{"formula": "TiSb2", "sg": "I4/mcm", "case": "Zr substituting for Ti, 1 in 8", "xc": "WC", "D(E) averaged from about 0.4 eV below to about 0.4 eV above EF [states/eV per atom]": 0.426}
{"formula": "Al4PdZn", "sg": "I222", "case": "Ga dopant on a Zn site (Ga_Zn), under -1.2% of biaxial strain in the (100) plane, 1 in 4", "xc": "GGA-PBE", "D(E) averaged from about 0.4 eV below to about 0.4 eV above EF [states/eV per atom]": 0.337}
{"formula": "chalcopyrite-type LiN2P (1 1 0) surface", "case": "4.8 Å film", "xc": "PBE+D3(BJ)", "electron affinity (EA) [eV]": 2.85}
{"formula": "elemental ruthenium (0 0 1) surface", "sg": "Fm-3m", "case": "5.6 Å film", "xc": "r²SCAN", "work function Φ [eV]": 4.92, "expt.": "Ru (P63/mmc): work function 5.44 eV (single crystal, (001) face)"}